DFT results

* GaInBa<sub>6</sub>O<sub>10</sub> (I-42m), +1.5% equibiaxial strain in (001): HSE mean density of states in a window of roughly ±0.4 eV centred on E<sub>F</sub> 0.806 states/eV per atom, strain energy E<sub>s</sub> 2.561 meV per atom, average in-plane normal stress (+ tensile, − compressive) 1.450 GPa
* Ge4TeSe7 (P3m1): LDA (remark: doubtful) mean density of states in a window of roughly ±0.4 eV centred on E<sub>F</sub> 0.362 states/eV per atom
* Ir<sub>2</sub>RuVO<sub>8</sub> (Immm): GGA-PBEsol mean density of states in a window of roughly ±0.4 eV centred on E<sub>F</sub> 0.516 states/eV per atom, electron spin polarization in an energy window around E<sub>F</sub> 16.23 %, highest spin moment of any atom 0.446 Bohr magnetons
* TaNb3V4Al4 (Pmm2): HSE mean density of states in a window of roughly ±0.4 eV centred on E<sub>F</sub> 0.584 states/eV per atom
* Zr3Ir6Fe2Co (C2/m): optB88-vdW mean density of states in a window of roughly ±0.4 eV centred on E<sub>F</sub> 0.984 states/eV per atom, electron spin polarization in an energy window around E<sub>F</sub> -21.28 %, highest spin moment of any atom 1.820 Bohr magnetons
* TiMo3S4Te4 (P3m1), -1% uniaxial strain along [11-20]: LDA mean density of states in a window of roughly ±0.4 eV centred on E<sub>F</sub> 0.319 states/eV per atom
* La4SnS3 (I4/mmm): rev-vdW-DF2 mean density of states in a window of roughly ±0.4 eV centred on E<sub>F</sub> 0.400 states/eV per atom
* CoNi3Ga4Ge4 (I-42m), -3.6% uniaxial strain along [110]: r²SCAN+rVV10 mean density of states in a window of roughly ±0.4 eV centred on E<sub>F</sub> 0.442 states/eV per atom, strain energy E<sub>s</sub> 10.31 meV per atom, uniaxial stress σ (positive in tension) -6.186 GPa